First-principles data

crystal & symmetry & case & method & remark & result \\
\hline
Sn4GeS4Se & Cm & - & DFT (PBEsol) & - & lattice constant a 6.984 Å; lattice constant b 4.030 Å; lattice constant c 16.72 Å \\
Bi2SnIn2Ca(110) surface & Pmc21 & 12.7 Å slab & HISS & doubtful: it includes the strain energy of another functional's geometry & surface energy 0.41 J/m² \\
WTa5As6 & Amm2 & - & HSE06 hybrid DFT & - & theoretical band gap 0.00 eV \\
Tl5LaTe4 & C2/m & - & HSE12 & - & theoretical band gap 1.51 eV \\
AlNiRhMn & F-43m & - & DFT (PBEsol) & - & density of states within about 0.2 eV of the Fermi level 0.598 states/eV per atom; mean Fermi velocity 3.869 10⁵ m/s; spin polarisation near the Fermi level -23.99 %; elastic constant C11 184.4 GPa; elastic constant C12 192.2 GPa; elastic constant C44 120.8 GPa \\
Bi2BaO4 & R-3m & ultrathin sheet, 2 monolayers & PBEsol+D3(BJ) & - & electron affinity 2.11 eV \\
Bi5InMg6(010) surface & P-1 & 19.6 Å slab & r2SCAN meta-GGA & - & density of states within about 0.2 eV of the Fermi level 0.202 states/eV per atom \\
Cu7Rh & Fm-3m & neutral C interstitial, supercell of 32 atoms & DFT-LDA & - & density of states within about 0.4 eV of the Fermi level 0.391 states/eV per atom \\
Ga6PAs3Sb2 & C222 & neutral As-on-Ga antisite (next to 2 As and 2 Sb), 24-atom host supercell, chemical potentials taken from the elemental phases & MACE-MPA-0 (machine-learned potential) & - & formation energy 1.24 eV \\
NbPdGe & P-62m & neutral Pd-on-Ge antisite (next to 3 Nb and 6 Pd), 27-atom cell, from the pure elements & HSE06 hybrid DFT & doubtful: it includes the strain energy of another functional's geometry & formation energy 1.10 eV \\
LiCO2 & P21/c & neutral O vacancy (site 2 of 2), 32-atom host supercell, chemical potentials taken from the elemental phases & DFT (PBEsol) & - & formation energy 5.40 eV \\
Pd6Pt2Nb(100) surface & C2/m & 11.1 Å slab & HSE06 hybrid DFT & - & density of states within about 0.2 eV of the Fermi level 0.527 states/eV per atom \\
cubic inverse perovskite SnBa3N & - & Bi atom occupying a Sn lattice site, 1 out of 8 & DFT (PBEsol) & - & density of states within about 0.4 eV of the Fermi level 1.032 states/eV per atom \\
AgPt5(110) surface & P4/mmm & 7.8 Å slab & DFT (PBEsol) & - & work function 5.54 eV \\
Cu2Sr2SSeF2 & P4mm & neutral Cu-on-Se antisite, 32-atom host supercell, chemical potentials taken from the elemental phases & r2SCAN meta-GGA & doubtful & formation energy 4.19 eV \\
Au2CuMg3Ba3 & P-62m & - & DFT (PBEsol) & - & formation energy -0.35 eV per atom \\
GaTi6N & - & (11-20) thin film, ~12 Å thick, indexed on the ordered crystal's axes, outermost Ti replaced by Sn & DFT (PBEsol) & - & work function 3.83 eV \\
GaCu4Y5(110) surface & P4/mmm & 9.7 Å slab & HSE12s & doubtful: it includes the strain energy of another functional's geometry & surface energy 1.13 J/m² \\
Zn2Au4ScMg & R-3m & neutral Au-on-Zn antisite, 32-atom host supercell, chemical potentials taken from the elemental phases & optB88-vdW & doubtful: it includes the strain energy of another functional's geometry & formation energy 0.16 eV \\
TiB2 (titanium diboride) & P-3m1 & Mn atom occupying a Ti lattice site, 1 out of 18 & HSE06 hybrid DFT & - & substitution energy 3.50 eV \\
AlInS2(110) surface & C2/m & 10.1 Å slab & HLE17 & - & electron affinity 5.16 eV \\
Hf8Al4CN3 & P-3m1 & neutral Hf vacancy (site 4 of 4), 48-atom cell, from the pure elements & r2SCAN meta-GGA & - & formation energy 3.32 eV \\
Ba2PtAl & R3m & (11-20) surface, 4.4 Å film & HSE06 hybrid DFT & doubtful & density of states within about 0.2 eV of the Fermi level 0.375 states/eV per atom \\
Co12MoNb2Ta & I4mm & neutral Ta-on-Co antisite (site 1 of 4), supercell of 32 atoms & r2SCAN+rVV10 & - & density of states within about 0.4 eV of the Fermi level 0.796 states/eV per atom \\
In2CuNi2 & P-3m1 & Mn atom occupying a Cu lattice site, 1 out of 6 & HSE06 hybrid DFT & - & density of states within about 0.4 eV of the Fermi level 0.363 states/eV per atom; spin polarisation near the Fermi level -2.07 %; net spin moment of the cell 4.683 μB; largest spin moment on one atom 4.289 μB \\
ZnRh2Mg2 & P4/mbm & - & DFT (PBEsol) & without LO-TO splitting & highest zone-center phonon frequency 322 cm⁻¹ \\
ZnAg4Mg2Ba(11-20) surface & R-3m & 9.2 Å slab & HSE06 hybrid DFT & doubtful & density of states within about 0.2 eV of the Fermi level 0.382 states/eV per atom \\
Ni3Co3IrMo & P-4m2 & neutral Ir-on-Ni antisite (next to 4 Co, 4 Ir and 4 Ni), 32-atom host supercell, chemical potentials taken from the elemental phases & MACE-MPA-0 (machine-learned potential) & - & formation energy 0.12 eV \\
OsLiF6 & R-3 & - & WC & - & theoretical band gap 1.13 eV \\
RhPt2Ga2 & P-3m1 & (10-10) surface, 10.7 Å film & r2SCAN meta-GGA & - & density of states within about 0.2 eV of the Fermi level 0.276 states/eV per atom \\
U2N3 & P-3m1 & (0001) surface, 11.3 Å film & DFT-LDA & - & net magnetic moment 0.58 μB per atom \\
PdAg5 & Cmmm & - & DFT (PBEsol) & - & volume 16.2 Å³ per atom \\